DFT results

compound, space group, system, method, remark, result
ordered Sc₀.₅In₀.₅N, Pmmn, -, rev-vdW-DF2, -, reciprocal of the direction-averaged inverse hole effective mass 0.579 m0
Sc₅InN₆, C2/m, -, r²SCAN, -, shortest interatomic distance 2.206 Å
TaNbN2, Imm2, -, DFT-LDA, -, "near-Fermi-level density of states (DOS, window half-width ≈ 0.2 eV) 0.081 states/eV per atom; Voigt–Reuss–Hill shear modulus 249.5 GPa; Young's modulus E in the Hill approximation 610.4 GPa"
TiWTa₄Al₁₈, Cmmm, "neutral Al vacancy defect (next to 8 Al, 2 Ta, 1 Ti and 1 W), 48-atom supercell", r²SCAN, -, "near-Fermi-level density of states (DOS, window half-width ≈ 0.4 eV) 0.255 states/eV per atom"
C54 TiSi₂, Fddd, "(100) slab, 3.6 Å thick film", r²SCAN, doubtful: it includes the strain energy of another functional's geometry, specific surface energy 1.97 J m⁻²
Si₅C₃Ge₂, P3m1, "neutral Si-on-C antisite (site 1 of 3), 30-atom supercell", GFN1-xTB (tight binding), doubtful: it relaxed to a cell whose proportions differ from the given one's by over 8%, "near-Fermi-level density of states (DOS, window half-width ≈ 0.4 eV) 0.105 states/eV per atom"
ordered Ta₀.₅Nb₀.₅C, P-6m2, "(11-20) slab, 9.1 Å thick film", GGA-PBE, -, vacuum work function 3.50 eV
MoAsF, R3m, "sheet, 1 layer", DFT-LDA, doubtful, electron affinity (EA) 4.82 eV
PtSiS, P2₁3, "(001) slab, 11.7 Å thick film", GGA-PBE, -, mean nearest-neighbour (NN) spacing 2.268 Å; geometric slab thickness excluding atomic radii 10.13 Å; shortest interatomic distance 2.221 Å
ordered InP₀.₅Sb₀.₅, R-3m, "(11-20) slab, 6.0 Å thick film", GGA-PBEsol, -, vacuum work function 4.16 eV
ordered Zn₀.₂₅Cd₀.₇₅S₀.₅Se₀.₅, Pm, -, Stillinger-Weber (force field), -, ΔH_mix relative to Zn₂SSe (R3m) and Cd₂SSe (R3m) 21.25 meV/atom
GeBi2Te4, R-3m, "Pb substituting for Bi, 1 in 8", rev-vdW-DF2, -, substitution energy E_sub 0.07 eV